First-principles data

Calculations on BaAu2O4 (space group I41/a) (at 300 K) with r2SCAN meta-GGA yield a cubic forces at classical thermal displacements percent of harmonic of 15, a four phonon percent of heat carrying phonons scattering of 5 and a tunnelling percent of conductivity of 2. Calculations on monoclinic lanthanum yttrium oxide (LaY7O12) (space group C2/c, #15) (at 600 K) with r2SCAN meta-GGA yield a cubic forces at classical thermal displacements percent of harmonic of 20, a four phonon percent of heat carrying phonons scattering of 5 and a tunnelling percent of conductivity of 20. With r2SCAN meta-GGA, we obtain for cubic Mg6SiO8 (space group Fm-3m, #225) (at 600 K) a cubic forces at classical thermal displacements percent of harmonic of 17, a four phonon percent of heat carrying phonons scattering of 7 and a tunnelling percent of conductivity of 14. Calculations on sarcopside-type nickel phosphate (at 600 K) with r2SCAN+U yield a cubic forces at classical thermal displacements percent of harmonic of 19, a four phonon percent of heat carrying phonons scattering of 8 and a tunnelling percent of conductivity of 13. With r2SCAN+rVV10, we obtain for rhombohedral Bi2Se2S (space group R-3m, #166) (at 300 K) a cubic forces at classical thermal displacements percent of harmonic of 18, a four phonon percent of heat carrying phonons scattering of 8 and a tunnelling percent of conductivity of 6. Calculations on trigonal BaSiTeO6 (space group P312, #149) (at 600 K) with r2SCAN meta-GGA yield a cubic forces at classical thermal displacements percent of harmonic of 16, a four phonon percent of heat carrying phonons scattering of 10 and a tunnelling percent of conductivity of 7. With r2SCAN+rVV10, we obtain for monoclinic barium vanadium selenide (Ba2VSe4) (space group P2_1/m, #11) (at 300 K) a cubic forces at classical thermal displacements percent of harmonic of 21, a four phonon percent of heat carrying phonons scattering of 11 and a tunnelling percent of conductivity of 11. With r2SCAN meta-GGA, we obtain for cubic iron germanide (Fe3Ge) (space group Pm-3m, #221) (at 300 K) a cubic forces at classical thermal displacements percent of harmonic of 14, a four phonon percent of heat carrying phonons scattering of 9 and a tunnelling percent of conductivity of 2.